{"formula": "rhombohedral Al₃Ho", "sg": "R3̄m", "xc": "r²SCAN", "mean Ho Bader volume [Å³]": 16.8, "mean Al Bader volume [Å³]": 19.6}
{"formula": "tetragonal Hg₁₉Cs₅", "sg": "I4/m", "xc": "r²SCAN", "mean Cs Bader volume [Å³]": 37.0, "mean Hg Bader volume [Å³]": 32.5}
{"formula": "orthorhombic CrWV₂", "sg": "Immm", "xc": "r²SCAN", "mean V Bader volume [Å³]": 11.1, "mean W Bader volume [Å³]": 18.9, "mean Cr Bader volume [Å³]": 12.4}
{"formula": "cubic Co₄TaSc", "sg": "F4̄3m", "xc": "r²SCAN", "mean Sc Bader volume [Å³]": 9.8, "mean Ta Bader volume [Å³]": 15.8, "mean Co Bader volume [Å³]": 13.3}
{"formula": "tetragonal Rh₂MnTa", "sg": "I4/mmm", "xc": "r²SCAN", "mean Ta Bader volume [Å³]": 13.2, "mean Mn Bader volume [Å³]": 10.8, "mean Rh Bader volume [Å³]": 17.8}
{"formula": "rhombohedral GaCu₂Sr", "sg": "R3̄m", "xc": "r²SCAN", "mean Sr Bader volume [Å³]": 21.5, "mean Cu Bader volume [Å³]": 19.4, "mean Ga Bader volume [Å³]": 22.6}
{"formula": "cubic AuNi₆La₁₂", "sg": "Im3̄", "xc": "r²SCAN", "mean La Bader volume [Å³]": 27.9, "mean Ni Bader volume [Å³]": 22.3, "mean Au Bader volume [Å³]": 41.5}
{"formula": "tetragonal MgDy₂Ge₂", "sg": "P4/mbm", "xc": "r²SCAN", "mean Dy Bader volume [Å³]": 18.8, "mean Mg Bader volume [Å³]": 12.2, "mean Ge Bader volume [Å³]": 30.4}
{"formula": "FeCo2SnN", "sg": "P4/mmm", "xc": "r²SCAN", "mean Fe Bader volume [Å³]": 10.2, "mean Co Bader volume [Å³]": 10.8, "mean Sn Bader volume [Å³]": 17.3, "mean N Bader volume [Å³]": 8.3}
{"formula": "AgCrPuO6", "sg": "P-31c", "xc": "r²SCAN+U", "mean Ag Bader volume [Å³]": 15.6, "mean Cr Bader volume [Å³]": 7.2, "mean Pu Bader volume [Å³]": 13.4, "mean O Bader volume [Å³]": 12.7}
{"formula": "orthorhombic RbLi₂N₃H₆", "sg": "Cmcm", "xc": "r²SCAN+rVV10", "mean Rb Bader volume [Å³]": 26.9, "mean Li Bader volume [Å³]": 3.1, "mean N Bader volume [Å³]": 19.7, "mean H Bader volume [Å³]": 4.6}
{"formula": "RuBiAs", "sg": "P21/c", "xc": "r²SCAN", "mean Ru Bader volume [Å³]": 17.9, "mean Bi Bader volume [Å³]": 25.6, "mean As Bader volume [Å³]": 20.2}